Calculated properties

According to r2SCAN, Ga2AsSb (P3m1, trigonal) (2 GPa) has a unit-cell parameter a of 4.121 angstrom, a c-axis lattice parameter of 13.59 angstrom, a theoretical density of 5.583 g/cm3, a mean nearest-neighbor separation of 2.498 angstrom, a min. Sb–1NN distance of 2.569 angstrom and a longest Sb–X distance (X = first-shell neighbor) of 2.636 angstrom.

According to PBEsol, DyIrSi3 (I4mm, tetragonal) has a unit-cell parameter a of 4.137 angstrom, a c-axis lattice parameter of 9.798 angstrom, a theoretical density of 8.692 g/cm3 and a mean nearest-neighbor separation of 2.474 angstrom.

At the r2SCAN level, WMoGeSi3 (Amm2, orthorhombic) shows a unit-cell parameter a of 4.579 angstrom, a b lattice parameter of 4.576 angstrom, a c-axis lattice parameter of 7.901 angstrom, a theoretical density of 8.761 g/cm3 and a mean nearest-neighbor separation of 2.601 angstrom.

According to r²SCAN+D3(BJ), In4SeS3 (Cm, monoclinic) ((100)-plane biaxial strain: +0.5%) has a unit-cell parameter a of 16.58 angstrom, a b lattice parameter of 3.936 angstrom, a c-axis lattice parameter of 6.810 angstrom, a theoretical density of 4.785 g/cm3, a mean nearest-neighbor separation of 2.544 angstrom and a min. S–1NN distance of 2.524 angstrom.

According to PBEsol, Cd2Zn2Se3Te (C2, monoclinic) has a unit-cell parameter a of 13.19 angstrom, a b lattice parameter of 5.979 angstrom, a c-axis lattice parameter of 5.987 angstrom, a theoretical density of 5.659 g/cm3, a mean nearest-neighbor separation of 2.515 angstrom and a cell angle beta (conventional cell) of 116.5 degrees.

According to r2SCAN, TaNbVN3 (P3, trigonal) has a unit-cell parameter a of 5.112 angstrom, a c-axis lattice parameter of 5.657 angstrom, a theoretical density of 9.517 g/cm3 and a mean nearest-neighbor separation of 2.050 angstrom.

According to r2SCAN, AgCuZnGeTe4 (I-4) (-1.5% biaxial strain in the (001) plane) has a unit-cell parameter a of 6.038 angstrom, a c-axis lattice parameter of 12.51 angstrom, a theoretical density of 5.968 g/cm3, a mean nearest-neighbor separation of 2.601 angstrom, a min. Te–1NN distance of 2.553 angstrom and a longest Te–X distance (X = first-shell neighbor) of 2.733 angstrom.

According to r2SCAN, In4HgSeTe2 (P2/m, monoclinic) (4 GPa) has a unit-cell parameter a of 7.087 angstrom, a b lattice parameter of 4.181 angstrom, a c-axis lattice parameter of 7.468 angstrom, a theoretical density of 7.877 g/cm3, a mean nearest-neighbor separation of 2.911 angstrom and a min. Se–1NN distance of 2.860 angstrom.

At the r2SCAN level, Na2Be2PAs (P-6m2, hexagonal) shows a unit-cell parameter a of 3.747 angstrom, a c-axis lattice parameter of 8.794 angstrom, a theoretical density of 2.639 g/cm3 and a mean nearest-neighbor separation of 2.462 angstrom.

According to r2SCAN, SrBi2ZrO6 (R3, rhombohedral) has a unit-cell parameter a of 6.034 angstrom, a c-axis lattice parameter of 15.10 angstrom, a theoretical density of 7.250 g/cm3, a mean nearest-neighbor separation of 2.180 angstrom, a min. O–1NN distance of 2.055 angstrom and a longest O–X distance (X = first-shell neighbor) of 2.437 angstrom.

At the r2SCAN level, Cd6HgTe7 (R3m, rhombohedral) shows a unit-cell parameter a of 4.641 angstrom, a c-axis lattice parameter of 79.48 angstrom, a theoretical density of 5.943 g/cm3 and a mean nearest-neighbor separation of 2.840 angstrom.

According to PBEsol, Ag4BC (P4/mmm, tetragonal) has a unit-cell parameter a of 3.912 angstrom, a c-axis lattice parameter of 5.532 angstrom, a theoretical density of 8.910 g/cm3 and a mean nearest-neighbor separation of 2.391 angstrom.